{"compound": "Cs2BaZnCdS4", "space_group": "Cm", "method": "PBEsol", "E_f [eV/atom]": -1.2}
{"compound": "MgPb2Se3", "space_group": "P-3m1", "system": "Cl substituting for Se (site 3 of 4), 1 in 18", "method": "SevenNet-l3i5 (machine-learned potential)", "substitution energy [eV]": -0.7}